{"compound": "TiSi2(111) surface reaction TiBr4* → TiBr3* + Br* (C54 structure, Si-terminated slab, 17.6 at./nm² of preadsorbed H)", "system": "1.36 nm² cell", "method": "rev-vdW-DF2", "remark": "this method missed its lab check on clean surfaces' barriers; the surface itself rearranges; an adsorbed state may be short-lived; the layer has a lower arrangement that the search missed; the search may have missed a lower arrangement of the layer; may include a further rebuilding of the surface", "activation barrier from the adsorbed reactant [eV]": 0.81}
{"compound": "SiO2", "system": "recoiling O atom, α-quartz structure, bonded to 2 Si, 180-atom cell at 0 K, kicked about 3° off [10-10], 28° from pointing at a bonded neighbour, on a line that passes 0.8 Å from the Si atom 1.4 Å ahead, one trajectory after a recoil of 35.7 eV", "method": "r2SCAN molecular dynamics", "time of the highest potential energy [fs]": 43.4, "distance of the struck atom from its site (at the highest potential energy) [Å]": 3.36, "closest O-O approach in the cell [Å]": 1.61, "closest O-Si approach in the cell [Å]": 1.12, "closest Si-Si approach in the cell [Å]": 2.38}
{"compound": "zinc-blende GaAs", "space_group": "F-43m, #216", "system": "hydrogen interstitial next to a zinc-on-gallium substitution (H_i–Zn_Ga), charge 0, C3v symmetry, local vibrational mode: the highest of 2, mainly a stretch of As-H", "method": "r2SCAN", "remark": "rough, as the stretch pulls hard on its neighbours", "isotope shift of the harmonic wavenumber (D in place of the defect's H) [cm-1]": -637.0, "harmonic H/D wavenumber ratio (D in place of the defect's H)": 1.407}
{"compound": "additional germanium atom in the amorphous Ta2O5 matrix", "system": "charge +4, mean over cells", "method": "r2SCAN+rVV10 on r2SCAN geometries", "remark": "not checked against measurements; a learned potential made the glass; a lower path may be missing", "barrier to migrate 10 Å from its lowest site [eV]": 2.81}